DFT results

We ran r²SCAN ΔSCF on r²SCAN+rVV10 geometries on an In atom (bonded to 3 C, and to O of the surface) of intact adsorbed InMe3 on bare monoclinic ZrO2(-111) (coverage 0.75 per nm²) (remark: its lab check passed, but had no case like this; its calibration, in a metal, may not carry over) and found that its In 3d5/2 core-level binding energy (CLBE, from the surface's pre-adsorption vacuum level, aligned to one measured peak) is 448.80 eV.

When a surface In atom (bonded to 3 As, and to Cl of the adsorbate; 0.5 Å below the adsorbate-free surface's top heavy atom) beside intact adsorbed MoO2Cl2 on bare In$_{0.5}$Ga$_{0.5}$As(110) surface (coverage 0.69 per nm²) is calculated with HSE06 ΔSCF on r²SCAN+rVV10 geometries (remark: its lab check passed, but had no case like this; the alloy is an ordered stand-in; its calibration, in a metal, may not carry over), the In 3d5/2 core-level binding energy (CLBE, from the surface's pre-adsorption vacuum level, aligned to one measured peak) is 449.20 eV.